Task: estimate the DFT-r2SCAN result for a Ga atom (bonded to 4 O; 3.13 Å from the defect) at interstitial H (charge -1; as a hydroxyl; nearest metals In at 2.6 Å, In at 2.7 Å, In at 2.9 Å, Ga at 3.1 Å and In at 3.3 Å) in InGaZnO4 in a low-density amorphous state at 5.53 g/cm³ (remark: not checked against measurements; a learned potential made the glass; metals trap two of the electrons, and in HSE06 such forms are almost never as stable as charge +1; without the cell's charged background, about 0.2 eV higher per unit of positive charge; with the core hole its sign may differ).
Answer: initial-state ΔBE(Ga 1s) vs. the Ga mean in the defect-free film 0.05 eV and Ga 1s binding energy shift in the initial-state approximation, relative to the same atom without the defect 0.14 eV